formula	case	method	remark	result
methylated amorphous SiO$_2$ with 2.8 × 10¹⁴ Si-CH$_3$/cm² and 1.4 × 10¹⁴ OH/cm² (SiOCH model)	H2 adsorbed on a full inhibitor layer of octylphosphonic acid (bound by OctPO3H2 + OH* → PC8H18O3* + H2O; 0.7 per nm²), 1.45 nm² cell, gas at 10 Pa	transition-state theory on optB88-vdW//r²SCAN+rVV10	r2SCAN+rVV10 missed its lab check on layers' densities and losses; one patch of a glass that a learned potential made; the slab may have a lower form	log10 of the equilibrium fractional coverage by the intact molecule, ignoring reactions (250 °C) -6.5
ruthenium (0001) surface with an ordered (2×2) oxygen adlayer in hcp hollows at 1/4 monolayer coverage	MoOCl4 adsorbed, 1.01 nm² cell, gas at 10 Pa	transition-state theory on optB88-vdW//r²SCAN+rVV10	not checked against measurements	log10 of the equilibrium fractional coverage by the intact molecule, ignoring reactions (250 °C) 0.0
pristine W(110)	MoCl5 adsorbed on a full inhibitor layer of C6H6 (bound by C6H6 → C6H5* + ½ H2; 2.7 per nm²), less one molecule per cell,, 1.48 nm² cell, gas at 10 Pa	transition-state theory on optB88-vdW//r²SCAN+rVV10	not checked against measurements; with estimated vibrations	log10 of the equilibrium fractional coverage by the intact molecule, ignoring reactions (400 °C) 0.0
amorphous Si$_3$N$_4$ film surface with NH$_2$ and NH site densities of 4.3 and 4.3 nm⁻², respectively	tricarbonyl(trimethylenemethane)ruthenium adsorbed on a full inhibitor layer of acetic acid (bound by AcOH + NH2* → C2H3O2* + NH3; 4.3 per nm²), less one molecule per cell,, 1.16 nm² cell, gas at 10 Pa	transition-state theory on rev-vdW-DF2//r²SCAN+rVV10	not checked against measurements; one patch of a glass that a learned potential made; the slab has a lower form; with estimated vibrations	log10 of the equilibrium fractional coverage by the intact molecule, ignoring reactions (250 °C) -9.3
amorphous Al2O3 with 7.2 OH per nm²	(tert-butyl)phosphine adsorbed, 1.11 nm² cell, gas at 10 Pa	transition-state theory on ωB97M-V//r²SCAN+rVV10	not checked against measurements; one patch of a glass that a learned potential made; the slab has a lower form	log10 of the equilibrium fractional coverage by the intact molecule, ignoring reactions (250 °C) -4.8